First-principles data

Calculations on N2 O1 Si1 Ti1 [Cc, No. 9] with DFT (PBE) yield a Debye temperature from elastic wave velocities of 556.8 K.
With MACE-MPA-0 (machine-learned potential), we obtain for titanium chromium molybdenum nitride (Ti₄CrMoN₆) [C2/m, No. 12] a Debye temperature from elastic wave velocities of 680.4 K.